We ran r2SCAN+rVV10 on the (0001) facet of trigonal Ti₃S₄ (P-3m1, #164) and found that its surface energy γ is 0.21 J m⁻². We ran r²SCAN on the (02-21) facet of rhombohedral Ni₃CoAs₈ (R-3, #148) (nonmagnetic calculation) and found that its surface energy γ is 1.08 J m⁻². We ran r²SCAN on the (110) facet of tetragonal BiAg₅F₈ (I-4m2, #119) and found that its surface energy γ is 0.39 J m⁻². When the (110) facet of zinc-blende MgTe is calculated with r²SCAN, the surface energy γ is 0.38 J m⁻².